Calculated properties

Q: What does DFT (PBEsol) give for LiCa₂Y₃S₆ [No. 12]?
A: The polycrystalline longitudinal sound velocity is 6.046 km s⁻¹, the polycrystalline transverse sound velocity is 3.567 km s⁻¹ and the θD from the mean sound velocity is 428.7 K.

Task: estimate the DFT (PBEsol) result for Hf6Re2WPt3 [Cmmm].
Answer: polycrystalline longitudinal sound velocity 4.234 km s⁻¹, polycrystalline transverse sound velocity 2.151 km s⁻¹ and θD from the mean sound velocity 276.7 K